DFT results

Calculations on NaPaAs2 (R-3m, no. 166) with r2SCAN+rVV10 shifted to the HSE06 gap yield a refractive index at long wavelengths of 3.32, an electronic permittivity of 11.0, a refractive index at 589 nm of 5.28, a birefringence at long wavelengths of 0.629, a birefringence at 589 nm of 2.432 and an onset of direct absorption at 1 per μm of 1.87 eV.
With r2SCAN shifted to the HSE06 gap, we obtain for RaCe2MnS5 (I4/mcm, no. 140) a refractive index at long wavelengths of 2.39, an electronic permittivity of 5.73, a refractive index at 589 nm of 2.54, a birefringence at long wavelengths of 0.030, a birefringence at 589 nm of 0.093 and an onset of direct absorption at 1 per μm of 2.37 eV.
Calculations on Ca3Cr2H12 (P-3m1, no. 164) with r2SCAN shifted to the HSE06 gap yield a refractive index at long wavelengths of 1.98, an electronic permittivity of 3.92, a refractive index at 589 nm of 2.04, a birefringence at long wavelengths of 0.007, a birefringence at 589 nm of 0.008 and a Abbe number of 22.
Calculations on KHg2PdF8 (P-1, no. 2) with r2SCAN shifted to the HSE06 gap yield a refractive index at long wavelengths of 1.69, an electronic permittivity of 2.87, a refractive index at 589 nm of 1.73, a birefringence at long wavelengths of 0.147, a birefringence at 589 nm of 0.155 and a Abbe number of 25.
With r2SCAN+U shifted to the HSE06 gap, we obtain for ZnIn2CrF6 (I4/mmm, no. 139) a refractive index at long wavelengths of 1.88, an electronic permittivity of 3.54, a refractive index at 589 nm of 1.95, a birefringence at long wavelengths of 0.012, a birefringence at 589 nm of 0.008 and a Abbe number of 17.
With r2SCAN shifted to the HSE06 gap, we obtain for SrScCmO4 (Cmc2_1, no. 36) a refractive index at long wavelengths of 2.02, an electronic permittivity of 4.09, a refractive index at 589 nm of 2.06, a birefringence at long wavelengths of 0.051, a birefringence at 589 nm of 0.052 and a Abbe number of 35.
With r2SCAN+rVV10 shifted to the HSE06 gap, we obtain for C6H14ClNO6 (P2_1, no. 4) a refractive index at long wavelengths of 1.56, an electronic permittivity of 2.44, a refractive index at 589 nm of 1.57, a birefringence at long wavelengths of 0.052, a birefringence at 589 nm of 0.054 and a Abbe number of 74.
Calculations on Ti3NbO8 (Cmc2_1, no. 36) with r2SCAN+U shifted to the HSE06 gap yield a refractive index at long wavelengths of 2.74, an electronic permittivity of 7.49, a refractive index at 589 nm of 1.81, a birefringence at long wavelengths of 0.531, a birefringence at 589 nm of 0.433 and an onset of direct absorption at 1 per μm of 1.11 eV.
Calculations on RbVO2(SO4) (P212121) with r2SCAN shifted to the HSE06 gap yield a refractive index at long wavelengths of 1.81, an electronic permittivity of 3.27, a refractive index at 589 nm of 1.87, a birefringence at long wavelengths of 0.080, a birefringence at 589 nm of 0.115 and a Abbe number of 17.
With r2SCAN+rVV10 shifted to the HSE06 gap, we obtain for C12H24B2F8GdNa5O21 (R32, no. 155) a refractive index at long wavelengths of 1.49, an electronic permittivity of 2.22, a refractive index at 589 nm of 1.50, a birefringence at long wavelengths of 0.004, a birefringence at 589 nm of 0.003 and a Abbe number of 76.
Calculations on K2LaPmTe4 (P2/m, no. 10) with r2SCAN+rVV10 shifted to the HSE06 gap yield a refractive index at long wavelengths of 2.48, an electronic permittivity of 6.17, a refractive index at 589 nm of 2.81, a birefringence at long wavelengths of 0.172, a birefringence at 589 nm of 0.314 and an onset of direct absorption at 1 per μm of 2.63 eV.
With r2SCAN shifted to the HSE06 gap, we obtain for AgVSe2 (Pbcm, no. 57) a refractive index at long wavelengths of 3.44, an electronic permittivity of 11.8, a refractive index at 589 nm of 2.89, a birefringence at long wavelengths of 0.216, a birefringence at 589 nm of 1.159 and an onset of direct absorption at 1 per μm of 1.41 eV.